Calculations on the dissociative attachment process e + InH2Br → H + InHBr⁻ in the gas phase with ωB97M-V//ωB97X-D3(BJ) (remark: not checked against measurements) yield a 0 K thermochemical limit for the reaction of 0.69 eV. With ωB97M-V//ωB97X-D3(BJ), we obtain for the gas-phase dissociative ionization e⁻ + LaBr → La + Br⁺ + 2 e⁻ (remark: not checked against measurements; includes a large, rough spin-orbit shift; a ground state's spin is unsure; spin-contaminated; an atom's spin-orbit lowering may be too small) a 0 K thermochemical limit for the reaction of 16.08 eV. With PBE0-D3(BJ)//ωB97X-D3(BJ), we obtain for the gas-phase dissociative ionization e⁻ + V(OH)3 → V(OH)2⁺ + OH + 2 e⁻ (remark: not checked against measurements) a 0 K thermochemical limit for the reaction of 11.43 eV. With ωB97M-V//ωB97X-D3(BJ), we obtain for the gas-phase reaction e + Ir(O)H → IrO + H⁺ + 2e (remark: not checked against measurements; a ground state's spin is unsure) a 0 K thermochemical limit for the reaction of 16.42 eV. Calculations on the dissociative attachment process e + SbFBr2 → Br⁻ + SbFBr in the gas phase with ωB97M-V//ωB97X-D3(BJ) (remark: not checked against measurements) yield a 0 K thermochemical limit for the reaction of -0.45 eV. Calculations on the gas-phase dissociative ionization e⁻ + CF3CF2CHF2 → CHF2CF2⁺ + CF3 + 2 e⁻ (parent molecule: 1,1,1,2,2,3,3-heptafluoropropane) with ωB97M-V//ωB97X-D3(BJ) yield a 0 K thermochemical limit for the reaction of 12.84 eV. With B2GP-PLYP-D3(BJ)//ωB97X-D3(BJ), we obtain for Cl-atom loss on electron ionization of gaseous WSCl4 (products: WSCl3⁺ + Cl + 2 e⁻) (remark: not checked against measurements) a 0 K thermochemical limit for the reaction of 10.56 eV. Calculations on the gas-phase dissociative electron attachment e⁻ + iPrOH → (CH3)2COH⁻ + H (parent molecule: isopropanol) with B2GP-PLYP-D3(BJ)//ωB97X-D3(BJ) (remark: not checked against measurements) yield a 0 K thermochemical limit for the reaction of 3.98 eV. With B2GP-PLYP-D3(BJ)//ωB97X-D3(BJ), we obtain for the gas-phase dissociative ionization e⁻ + MoO2Cl(NH2) → MoO2Cl + NH2⁺ + 2 e⁻ (remark: not checked against measurements) a 0 K thermochemical limit for the reaction of 15.11 eV. With ωB97M-V//ωB97X-D3(BJ), we obtain for the gas-phase dissociative ionization e⁻ + BBr3(PMe3) → BBr3⁺ + PMe3 + 2 e⁻ (remark: not checked against measurements) a 0 K thermochemical limit for the reaction of 11.89 eV. With B2GP-PLYP-D3(BJ)//ωB97X-D3(BJ), we obtain for the gas-phase ion-pair formation e⁻ + HfCpBr2 → HfCpBr⁺ + Br⁻ + e⁻ (remark: not checked against measurements) a 0 K thermochemical limit for the reaction of 7.86 eV. With CCSD(T)//ωB97X-D3(BJ), we obtain for the dissociative attachment process e + GaBr3(C2H4) → Br⁻ + GaBr2(C2H4) in the gas phase (remark: not checked against measurements) a 0 K thermochemical limit for the reaction of 0.25 eV. With ωB97M-V//ωB97X-D3(BJ), we obtain for dissociative electron capture by AuO to give Au + O⁻ in the gas phase (remark: not checked against measurements; includes a large, rough spin-orbit shift) a 0 K thermochemical limit for the reaction of 0.69 eV. Calculations on the gas-phase dissociative electron attachment e⁻ + InMe2(acac) → InMe2 + acac⁻ (acac: acetylacetonato) with PBE0-D3(BJ)//ωB97X-D3(BJ) (remark: not checked against measurements) yield a 0 K thermochemical limit for the reaction of 1.29 eV. With PBE0-D3(BJ)//ωB97X-D3(BJ), we obtain for the gas-phase dissociative ionization e⁻ + AlCl(OEt) → AlCl + OEt⁺ (rearranged) + 2 e⁻ (remark: not checked against measurements) a 0 K thermochemical limit for the reaction of 9.14 eV. Calculations on the gas-phase dissociative electron attachment e⁻ + GaMe(NCO) → GaMe + NCO⁻ with B2GP-PLYP-D3(BJ)//ωB97X-D3(BJ) (remark: not checked against measurements) yield a 0 K thermochemical limit for the reaction of -0.56 eV. Calculations on the electron-induced cleavage of a free RuCl(CO)4 molecule into neutral RuCl(CO)3, the CO⁺ fragment ion and 2 outgoing electrons with r²SCAN-D4//ωB97X-D3(BJ) (remark: not checked against measurements) yield a 0 K thermochemical limit for the reaction of 15.12 eV. Calculations on the gas-phase reaction e + CoClBr → CoCl + Br⁺ + 2e with ωB97M-V//ωB97X-D3(BJ) (remark: not checked against measurements) yield a 0 K thermochemical limit for the reaction of 15.21 eV. Calculations on the gas-phase dissociative ionization e⁻ + ZnCl(hfac) → ZnCl + hfac⁺ (rearranged) + 2 e⁻ (hfac: hexafluoroacetylacetonato) with r²SCAN-D4//ωB97X-D3(BJ) (remark: not checked against measurements) yield a 0 K thermochemical limit for the reaction of 14.27 eV. Calculations on Cl-atom loss on electron ionization of gaseous SbCl3(OH2) (products: SbCl2(OH2)⁺ + Cl + 2 e⁻) with PBE0-D3(BJ)//ωB97X-D3(BJ) (remark: not checked against measurements) yield a 0 K thermochemical limit for the reaction of 10.58 eV. Calculations on the gas-phase dissociative electron attachment e⁻ + RuO4 → RuO3⁻ + O with r²SCAN-D4//ωB97X-D3(BJ) (remark: not checked against measurements) yield a 0 K thermochemical limit for the reaction of 1.58 eV. With CCSD(T)//ωB97X-D3(BJ), we obtain for the gas-phase dissociative ionization e⁻ + AlMe2Et → AlMeEt + CH3⁺ + 2 e⁻ (remark: not checked against measurements) a 0 K thermochemical limit for the reaction of 13.33 eV. With ωB97M-V//ωB97X-D3(BJ), we obtain for the gas-phase dissociative ionization e⁻ + HfCl3(NiPr2) → HfCl2(NiPr2) + Cl⁺ + 2 e⁻ (remark: not checked against measurements) a 0 K thermochemical limit for the reaction of 18.40 eV. Calculations on the dissociative attachment process e + VOF → O⁻ + VF in the gas phase with PBE0-D3(BJ)//ωB97X-D3(BJ) (remark: not checked against measurements) yield a 0 K thermochemical limit for the reaction of 4.78 eV.